Calculated properties

HSE predicts that ErCuPb (P6₃mc) has a net spin moment of 1.01 μ_B/atom.

GGA-PBEsol gives a slab cut parallel to the (112̄0) plane of GdPtP (thickness of about 10 Å, with substitution of the outermost Gd by Y) a net spin moment of 1.41 μ_B/atom.

SOGGA predicts that the CoNiCu₃ (112̄0) surface (R3m) (6.2 Å thick) has a net spin moment of 0.41 μ_B/atom.

TM gives the (001) surface of FeCo2Al8 (Immm) (15.9 Å film) (remark: not the ground state) a net spin moment of 0.07 μ_B/atom.

GGA-PBEsol gives the Ag₂Cr₂TiSe₆ (101̄0) surface (P3̄1m) (5.4 Å thick) a net spin moment of 0.24 μ_B/atom.

HSE gives the (101) surface of Co2Cu2Al (I4/mmm) (8.2 Å film) (remark: doubtful: the cells may be in different spin or electronic states, so their differences needn't come from the stated change) a net spin moment of 0.68 μ_B/atom.

LDA+U predicts that Rb₂NaMnF₆ (I4/mmm) has a net spin moment of 0.40 μ_B/atom.

LDA predicts that the (100) surface of YFeGe (I4/mmm) (8.0 Å film) has a net spin moment of 0.36 μ_B/atom.